Computed values

With HSE06@PBE, we obtain for In2AlP2Sb in Imm2 (+0.75% biaxial strain in the (100) plane) a computed band gap E_g of 0.83 eV.
Calculations on monoclinic In₂PAs in No. 6 (Pm site ordering, fraction of unlike pairs = 44%) with PBE+D3(BJ) (remark: doubtful: the gap is so narrow that the bands may be crossed or inverted) yield a computed band gap E_g of 0.10 eV.